First-principles data

Q³ α-cristobalite SiO2(101) surface (4.9 SiOH nm⁻²), band of the Ge-O stretch of OH bonded to Ge (mixed with the motion of the slab's own bonds; the lower in wavenumber of 2 such; one mode per cell) at the reacting site after the step Ge-O-H* + Hf(NMe2)4 → Ge-O-Hf(NMe2)3* + HNMe2 (earlier: GeCl4 binds at O-H and loses Cl as HCl, then H2O replaces the grafted group's Cl with OH, releasing HCl (three times)), slab model with a cell area of 1.6 nm² by PBEsol (remark: not checked against measurements; the product may have lower forms; less sure, as it couples to atoms that were held; rough, from few k-points) → infrared intensity (per cell, summed over both in-plane directions) 86 km/mol